Computed values

Compound, Space group, Case, observed, Functional, Remark, Theoretical band gap [eV]
SnIn₂Ag₂Sb, P-4m2, -, -, HSE06 hybrid DFT, -, 0.00
Au₂ThNa₂Te₄, C2/m, -, -, r2SCAN50, -, 3.24
Rh₃Cu, I4/mmm, constrained to the IrRh₃ lattice, -, HSE06 hybrid DFT, -, 0.00
CsLi2BiBr6, R-3, -, -, r2SCAN+D4, -, 3.80
Sc₂H₂FBr₃, P3m1, -, -, rVV10, -, 2.75
WRb₃O₃F₃, R3, -, -, HSE06 hybrid DFT, -, 6.16
ZnPbS₂, Pmn2₁, -, -, TPSSh, -, 2.17
Tl₂CaTe₄, Cccm, constrained to the CaIn₂Te₄ lattice, -, HSE03+SOC, doubtful: the gap is so narrow that the bands may be crossed or inverted, 0.10
GaZnTiHf, I-4m2, -, -, HSE06 hybrid DFT, -, 0.00
chromium monocarbide (CrC), Cmcm, -, -, SCAN+rVV10, -, 0.00
scheelite-type BaMoO4, I41/a, -, "optical gap 4.5 eV (scheelite, powder, ball-milled 5 h at 500 rpm, crystallite size 24 nm, UV-Vis absorption)", optB86b-vdW, -, 4.02
GaAu₂MgBa, I-4m2, -, -, r2SCAN+D3(BJ)-ATM+SOC, -, 0.00
magnesium germanide (Mg₂Ge), P4/nmm, -, "Mg2Ge (Fm-3m): band gap 0.53 eV (300 K, indirect)", HSE12s, -, 0.00
Pd2CuZn, P-1, -, -, HSE06 hybrid DFT, -, 0.00
Ga₅As₃Se₃, Pmm2, -, "Ga2.5As1.5Se1.5 (alloy, sphalerite, F-43m): band gap 1.6 eV (conductivity and Hall vs temperature)", DFT (PBEsol), -, 0.40
LaRbSe₂, P-3m1, -, -, HSE06 hybrid DFT, -, 3.12
gold(III) phosphate (AuPO₄), I-4, constrained to the AuAsO₄ lattice, -, mBEEF, -, 1.65
B₂NP, P-4m2, -, -, optB86b-vdW, -, 0.55
Lu₂Cl₃I₃, P-6, -, -, DFT-LDA, -, 1.89
wurtzite-stannite Cu₂MnSiS₄, -, -, -, r2SCAN meta-GGA, -, 1.24
B₄N₂AsP, Pm, at 4.5 GPa, -, r2SCAN meta-GGA, -, 0.00
M-type lutetium tantalate, -, "biaxially strained by -2.4% in the (001) plane, cell otherwise fixed", -, HSE06 hybrid DFT, -, 5.66
Hg3Zn5S7Se, P3m1, -, -, HSE06 hybrid DFT, -, 1.32
CrB-type nickel monoboride, -, "[010], [100] shear strain component = +4.5%", "unstrained NiB (Cmcm): band gap 0 eV (metallic, no gap)", PBEsol+DMFT, -, 0.00